Simulation summary

HISS run on O_i near the a-Al₂O₃/a-In₃GaZn₂O₈ interface, 2.9 Å into the amorphous Al2O3 from interface 2, bonded to 2 Al + 1 In at charge +2, bonded to 2 Al + 1 Zn at charge -2 (remark: one site in one model; shallow levels aren't counted; includes a wider rearrangement of the stack; the defect moves or rebonds away from this site; its depth differs with its charge) finished: stable charge state at the a-In₃GaZn₂O₈ VBM = 2 e, equilibrium charge state at E_F = E_C in a-In₃GaZn₂O₈ = -2 e
HISS run on O_i near the a-HfO₂/a-In₃GaZn₂O₈ interface, 4.3 Å into the amorphous In3GaZn2O8 from interface 2, bonded to 1 In + 2 O at charge +2, bonded to 3 In + 1 Zn at charge -2 (remark: one site in one model; shallow levels aren't counted; includes a wider rearrangement of the stack; its depth differs with its charge) finished: stable charge state at the a-In₃GaZn₂O₈ VBM = 2 e, equilibrium charge state at E_F = E_C in a-In₃GaZn₂O₈ = -2 e